DFT results

1. POF3* → PF3* + O* on Rh(211): harmonic transition-state theory on rev-vdW-DF2 (remark: this method missed its lab check on barriers) log10 of the rate constant of the forward reaction in s⁻¹ at 200 °C 12.2, log10 of the rate constant of the forward reaction in s⁻¹ at 300 °C 12.3, log10 of the rate constant of the forward reaction in s⁻¹ at 400 °C 12.4, log10(k_rev/s⁻¹) at 300 °C, per site at unit coverages 6.6, common logarithm of the reaction probability per molecule striking the surface from the gas at 300 °C 0.0
2. the reaction acac* + H2O* → Hacac* + OH* on Mo(111), Hacac: acetylacetone (enol), acac: acetylacetonate: harmonic transition-state theory on rev-vdW-DF2 (remark: this method missed its lab check on barriers) lg(kf/s⁻¹) at 200 °C, site-normalised, unit coverages 11.2, lg(kf/s⁻¹) at 300 °C, site-normalised, unit coverages 11.3, lg(kf/s⁻¹) at 400 °C, site-normalised, unit coverages 11.4, log10(k_rev/s⁻¹) at 300 °C, per site at unit coverages 12.5
3. CF3C(O)CC(CF3)O* dissociation into CC(CF3)O* and CF3CO* on Ir(111): harmonic transition-state theory on rev-vdW-DF2 (remark: this method missed its lab check on barriers) log10 of the rate constant of the forward reaction in s⁻¹ at 200 °C 6.9, log10 of the rate constant of the forward reaction in s⁻¹ at 300 °C 7.9, log10 of the rate constant of the forward reaction in s⁻¹ at 400 °C 8.6, log10(k_rev/s⁻¹) at 300 °C, per site at unit coverages 5.4
4. the reaction CH2CH* + O* → CH2C* + OH* on Ru(10-11): harmonic transition-state theory on RPBE//rev-vdW-DF2 lg(kf/s⁻¹) at 200 °C, site-normalised, unit coverages 2.6, lg(kf/s⁻¹) at 300 °C, site-normalised, unit coverages 4.5, lg(kf/s⁻¹) at 400 °C, site-normalised, unit coverages 5.9, log10(k_rev/s⁻¹) at 300 °C, per site at unit coverages 4.7